First-principles data

| compound | space group | theory | remark | result | experimental value |
|---|---|---|---|---|---|
| TmCuTeS | P2$_{1}$/c, no. 14 | HSE06 | 4f levels left out | calculated minimum direct energy gap 1.23 eV | - |
| Sc$_{2}$ClF$_{5}$ | Amm2, no. 38 | HSE06 | - | calculated minimum direct energy gap 6.21 eV | - |
| Rb$_{2}$PbMgBr$_{6}$ | C2/m, no. 12 | HSE06 | - | calculated minimum direct energy gap 4.18 eV | - |
| UOF$_{2}$ | Cmcm, no. 63 | r2SCAN+rVV10 | - | calculated minimum direct energy gap 0.65 eV | - |
| Si$_{2}$NH$_{7}$ | P2$_{1}$, no. 4 | HSE06 | - | calculated minimum direct energy gap 5.94 eV | - |
| lithium hydrosulfide | Ama2, no. 40 | HSE06 | - | calculated minimum direct energy gap 4.66 eV | - |
| FrBaCl$_{3}$ | I4/mcm, no. 140 | r2SCAN+rVV10 | - | calculated minimum direct energy gap 5.36 eV | - |
| CsSr$_{3}$GeCl$_{3}$ | Pm$\bar{3}$m, no. 221 | HSEsol | - | calculated minimum direct energy gap 0.53 eV; ρ$_{calc}$ 3.72 g/cm^3; energy relative to competing phases 71 meV/atom | - |
| SrFeGaO4 | P2/m | r2SCAN+U+rVV10 | - | calculated minimum direct energy gap 2.19 eV | - |
| NiMn$_{2}$Cr$_{2}$Se$_{6}$ | R$\bar{3}$, no. 148 | r2SCAN | - | calculated minimum direct energy gap 0.39 eV | - |
| CaHgHf$_{2}$O$_{6}$ | Pmn2$_{1}$, no. 31 | r2SCANh | - | calculated minimum direct energy gap 3.12 eV; calculated band-gap energy (incl. SOC) 3.10 eV; ρ$_{calc}$ 9.02 g/cm^3; energy relative to competing phases 46 meV/atom | - |
| Cs$_{2}$K$_{3}$AgAs$_{2}$ | R3m, no. 160 | r2SCAN+rVV10 | - | calculated minimum direct energy gap 1.73 eV | - |
| Cs2AlF5 | P4/mmm | r2SCAN | - | calculated minimum direct energy gap 6.80 eV | - |
| AgFe$_{3}$Se$_{5}$ | C222$_{1}$, no. 20 | HSE06 | - | calculated minimum direct energy gap 1.08 eV | - |
| Ba$_{2}$ZnAs$_{2}$ | Ibam, no. 72 | HSE06 | - | calculated minimum direct energy gap 1.35 eV | - |
| Ni$_{2}$FeSbO$_{6}$ | R3, no. 146 | HSE06 | - | calculated minimum direct energy gap 3.53 eV; ρ$_{calc}$ 6.20 g/cm^3 | - |
| K$_{2}$NaGaAs$_{2}$ | Ibam, no. 72 | HSEsol | - | calculated minimum direct energy gap 1.60 eV; ρ$_{calc}$ 3.31 g/cm^3; energy relative to competing phases -52 meV/atom | density = 3.25 g/cm³ (X-ray density) |
| Li$_{2}$CaSi | P6$_{3}$/mmc, no. 194 | HSE06 | - | calculated minimum direct energy gap 0.42 eV | - |
| LiCaAs | Pnma, no. 62 | HSE06 | - | calculated minimum direct energy gap 1.79 eV | - |
| niobium dioxide bromide | Pnma, no. 62 | r2SCAN+rVV10 | - | calculated minimum direct energy gap 2.08 eV | - |
| Na2Pt3S4 | Fmmm | HSE06 | - | calculated minimum direct energy gap 1.66 eV | - |
| calcite-type AlBO3 | R-3c | HSE06 | - | calculated minimum direct energy gap 8.05 eV | - |
| NaLaScNbO$_{6}$ | C2/m, no. 12 | HSE06 | - | calculated minimum direct energy gap 4.72 eV | - |
| SrLa$_{6}$Zr$_{6}$F$_{44}$ | R3, no. 146 | PBE0 | - | calculated minimum direct energy gap 9.43 eV; ρ$_{calc}$ 3.39 g/cm^3 | - |